DFT results

Q: What does r2SCAN+rVV10 give for (cyclopentadienyl)tris(dimethylamido)hafnium adsorbed on a full inhibitor layer of HCOOH (bound by HCOOH + OH* → CHO2* + H2O; 6.7 per nm²), less one molecule per cell, on a-HfO$_2$ with an OH site density of 6.7 sites/nm² (1.19 nm² cell) (remark: not checked against measurements; one patch of a glass that a learned potential made)?
A: The ΔE$_{ads}$ for the molecularly adsorbed state (negative = stable) is -1.05 eV.

Task: estimate the PBEsol ΔSCF on r2SCAN geometries result for Cl on P's site in zinc-blende GaP in F-43m (charge +2, atom: Ga with 3 P at 2.31 Å and 1 Cl at 2.68 Å, 2.7 Å from the defect) (remark: such values missed their lab check, which had only other elements).
Answer: Ga 2p core-electron binding energy shift (ΔCEBE) relative to the pristine lattice 1.07 eV

Q: What does r²SCAN give for the complex formed by a Ti dopant on a Ga site and a N dopant on an O site in β-gallia in C2/m (in its lowest form at each charge) (remark: the pair may not be bound; not checked against measurements)?
A: The E(2+/+) - E$_{VBM}$ is 0.32 eV, the pressure coefficient of the energy separation from the VBM up to the (+2/+1) level is -11 meV/GPa and the pressure coefficient of the (+2/+1) transition level relative to the conduction band, as depth below the CBM is 56 meV/GPa.

Q: What does HSE give for Cu_W defect in a free-standing 2H-WS$_2$ monolayer (remark: such sites, shapes and spins missed their lab check)?
A: The Bader charge of the Cu atom in charge state -1 is 0.69 e, the d(Cu–S) to the nearest neighbour at q = -2 is 2.31 angstrom and the Bader charge of the Cu atom in charge state -2 is 0.70 e.

Task: estimate the harmonic transition-state theory on optB88-vdW//rev-vdW-DF2 result for the reaction H2O* → OH* + H* on Mo(110) precovered with 15.2 O per nm² (1.12 nm² cell) (remark: the same calculation in rev-vdW-DF2 missed its lab check on clean surfaces' barriers; the barrier may be too high, as the path starts above the reactants' lowest state; the surface itself rearranges; the layer rearranges into a higher form than its reference, and a lower one may exist).
Answer: base-10 logarithm of the reaction probability per incident gas molecule at 300 °C, if not blocked by the layer -30.0

Task: estimate the HSE result for a Cl dopant on an As site in cubic indium(III) arsenide in F$\bar{4}$3m (charge +2).
Answer: on-site IFC of Cl (isotropic) 1.3 eV/Å²

Task: estimate the r²SCAN result for an O atom (bonded to 1 In and 2 Ga; 2.97 Å from the defect) at interstitial H (charge +1; as a hydroxyl; nearest metals In at 2.6 Å, Zn at 2.7 Å, In at 2.8 Å, Ga at 3.0 Å and In at 3.1 Å) in a-InGaZnO$_4$ (low density, 5.53 g/cc) (remark: not checked against measurements; a learned potential made the glass; without the cell's charged background, about 0.2 eV higher per unit of positive charge; with the core hole its sign may differ).
Answer: initial-state O 1s core-level binding energy shift relative to the O average in the defect-free film 0.08 eV and ΔE$_B$(O 1s, initial state) with respect to the same site in the defect-free cell 0.06 eV

Q: What does r²SCAN give for an In atom (bonded to 5 O at 2.10 to 2.26 Å) in amorphous indium gallium zinc oxide with an atomic ratio of In:Ga:Zn = 1:1:4 (defect-free, quenched sample 4) (remark: such values missed their lab check, which had only other elements; a learned potential made the glass)?
A: The ¹¹⁵In quadrupole coupling C_Q (eQV_zz/h) is -176 MHz and the electric field gradient asymmetry parameter is 0.86.